Calculated properties

r²SCAN gives TaGaAl2 in I4/mmm a bulk modulus B0 of 145 GPa.